{"formula": "Mg2Zn4SSe5", "sg": "P3m1", "case": "Al substituting for Zn (site 4 of 4), 6.25% Al", "xc": "HSE06", "theoretical widest gap near the Fermi level [eV]": 2.474, "theoretical gap between filled and empty levels [eV]": 0.000}
{"formula": "Li2MnSiO4", "sg": "Pmn2_1", "case": "Fe at the Mn position, 1 out of 4", "xc": "mTASK", "remark": "doubtful", "theoretical widest gap near the Fermi level [eV]": 2.111}
{"formula": "wurtzite MgTe", "case": "Y at the Mg position, 1 out of 24", "xc": "r2SCAN", "remark": "doubtful: the moment doesn't fit the electron count, so bands are partly filled on this k-mesh", "theoretical widest gap near the Fermi level [eV]": 3.101, "theoretical gap between filled and empty levels [eV]": 0.000, "expt.": "undoped MgTe (β, wurtzite, P63mc): band gap = 3.49 eV (direct)"}
{"formula": "Cd3Zn3S2Se4", "sg": "Cm", "xc": "PBE0", "theoretical widest gap near the Fermi level [eV]": 2.796, "theoretical gap between filled and empty levels [eV]": 2.796}